According to PBE0-D3(BJ) on r²SCAN+rVV10 geometries, the reaction Ga-O + CH3OH → Ga-OCH3 + H-O of one molecule with one Ga-O bond in a-InGaZnO₄ (single reaction site picked for a low TS: breaking bond 1.84 Å, first shell of attacked Ga 4 O, first shell of leaving O 3 Ga, angles to the bond at leaving atom 114° and 152°) (remark: a learned potential made the glass; the attacked bond doesn't fully break; a higher saddle may lie on the way) has a calculated band gap Eg at Γ for the transition structure of 3.43 eV.
At the PBE0-D3(BJ) on r²SCAN+rVV10 geometries level, the reaction Ga-O + NH3 → Ga-NH2 + H-O of one molecule with one Ga-O bond in a-Ga₂O₃ (one bond chosen as representative, 1.88 Å long, coordination 4 O at the attacked Ga and 3 Ga at the leaving O, angles to the bond at that O 123° and 136°) (remark: a learned potential made the glass) shows a calculated E_LUMO − E_HOMO at Γ for the starting cell without the molecule of 4.52 eV and a calculated Γ–Γ gap of the periodic cell at the reactant-complex geometry of 4.49 eV.
At the PBE0-D3(BJ) on r²SCAN+rVV10 geometries level, the reaction Si-CH3 + HBr → Si-Br + CH4 of one molecule with one Si-CH3 bond in organosilica glass (SiCOH) with Si:CH3 = 3:1 (model composition Si₃₀C₁₀O₅₅H₃₀) (one bond chosen as representative, 1.83 Å long, coordination 3 O + 1 C at the attacked Si and 3 H + 1 Si at the leaving C, angles to the bond at that C 110°, 110°, 112°) (remark: the glass is a bond-switching model) shows a calculated E_LUMO − E_HOMO at Γ for the starting cell without the molecule of 8.00 eV, a calculated Γ–Γ gap of the periodic cell at the reactant-complex geometry of 7.15 eV, a calculated band gap Eg at Γ for the transition structure of 5.75 eV and a calculated band gap Eg of the simulation cell (Γ point, product) of 7.51 eV.
According to r²SCAN+rVV10, the reaction Ge-Se + H2O → Ge-OH + H-Se of one molecule with one Ge-Se bond in a-GeSe₂ (one bond chosen as representative, 2.39 Å long, coordination 4 Se at the attacked Ge and 2 Ge at the leaving Se, angle at that Se 78°) (remark: a learned potential made the glass) has a calculated E_LUMO − E_HOMO at Γ for the starting cell without the molecule of 1.28 eV, a calculated Γ–Γ gap of the periodic cell at the reactant-complex geometry of 1.31 eV and a calculated band gap Eg of the simulation cell (Γ point, product) of 1.20 eV.
According to r²SCAN+rVV10, the reaction Si-Si + HCl → Si-Cl + H-Si of one molecule with one Si-Si bond in Si₅₂N₅₆H₁₆ supercell representing Si-rich amorphous SiN:H with 13 at% H (at one representative 2.28 Å bond, attacked Si coordinated to 2 N and 2 Si, leaving Si coordinated to 2 N and 2 Si at 86°, 102° and 119° to that bond) (remark: the glass is a bond-switching model; the attacked bond doesn't fully break) has a calculated band gap Eg of the simulation cell (Γ point, product) of 2.50 eV.
At the PBE0-D3(BJ) on r²SCAN+rVV10 geometries level, the reaction Zn-O + HF → Zn-F + H-O of one molecule with one Zn-O bond in a-ZnSnO₃ (at one 2 Å bond picked for a low transition state and for a low product, with the attacked Zn bonded to 4 O, and the leaving O to 1 Zn and 2 Sn at angles of 102° and 117° to the bond) (remark: a learned potential made the glass) shows a calculated E_LUMO − E_HOMO at Γ for the starting cell without the molecule of 3.13 eV.
According to PBE0-D3(BJ) on r²SCAN+rVV10 geometries, the reaction Al-O + H2 → Al-H + H-O of one molecule with one Al-O bond in a-Zr₂Al₂O₇ (at one 1.81 Å bond selected for low product energy, attacked Al coordinated by 5 O, leaving O by 2 Al and 1 Zr, its other bonds at 104° and 136° to the breaking bond) (remark: a learned potential made the glass; the attacked bond doesn't fully break) has a calculated band gap Eg at Γ for the transition structure of 5.95 eV and a calculated band gap Eg of the simulation cell (Γ point, product) of 5.51 eV.
At the PBE0-D3(BJ) on r²SCAN+rVV10 geometries level, the reaction La-O + NH3 → La-NH2 + H-O of one molecule with one La-O bond in a-La₂Si₂O₇ (for cleavage of one typical La–O bond of length 2.68 Å, La center bound to 7 O, departing O bound to 1 Si and 3 La, angles at O of 88°, 102° and 105° to the bond) (remark: a learned potential made the glass) shows a calculated E_LUMO − E_HOMO at Γ for the starting cell without the molecule of 6.96 eV, a calculated Γ–Γ gap of the periodic cell at the reactant-complex geometry of 6.82 eV and a calculated band gap Eg of the simulation cell (Γ point, product) of 6.42 eV.